Crystal & Space group & Theory & DOS within ~0.4 eV of EF [states/eV per atom] \\
\hline
C4H10Br2AuN10 & P-1, #2 & r2SCAN+D3(BJ) & 0.104 \\